Within TASK, W on Hf's site near the interface of amorphous HfO2 on monolayer WS2 (5.7 Å into the amorphous HfO2 from interface 1, at a site bonded to 6 O) (remark: one site in one model; shallow levels aren't counted) is found to have a stable charge state with the Fermi level at the VBM of monolayer WS2 of 2 e and a thermodynamically stable charge state q at EF = Ec of monolayer WS2 of 1 e.